Calculated properties

When NaMn3O6 (C2/m) is calculated with GGA-PBEsol, the lowest zone-centre optic mode frequency (negative when imaginary) is 106.2 cm-1. We ran MACE-MPA-0 (machine-learned potential) on the (100) surface of FeCo5Ni2 (I4/mmm) (5.2 Å film) and found that its E_surf is 2.4 J m-2.